## Zr3N (R-3c), face: (0 1 2)
DFT (r2SCAN) results
γ_(012) for the most stable termination: 1.82 J/m²